DFT results

Task: estimate the r2SCAN+rVV10 result for Rb2Te in P-3m1.
Answer: magnetization M 0.00 Bohr magnetons per atom